Calculated properties

Formula	Symmetry	Method	Mass per unit volume [g/cm^3]	Cohesion energy [eV atom⁻¹]	D(E_F) [per eV per atom]
LaCrC2	P4/nmm	DFT-r2SCAN	6.10	5.71	0.64